Computed values

cubic indium monophosphide [F$\bar{4}$3m, #216], S-Cd pair ($\mathrm{S_{P}}$–$\mathrm{Cd_{In}}$), defect charge of 0; r2SCAN; average net Bader charge of 3 phosphorus atoms at a distance of 3.2 Å from the defect centre: -0.81 e; average net Bader charge of 3 indium atoms at a distance of 3.3 Å from the defect centre: 0.89 e; average net Bader charge of 2 phosphorus atoms at a distance of 4.4 Å from the defect centre: -0.82 e; average net Bader charge of 3 indium atoms at a distance of 5.2 Å from the defect centre: 0.82 e; average net Bader charge of 3 phosphorus atoms at a distance of 5.3 Å from the defect centre: -0.82 e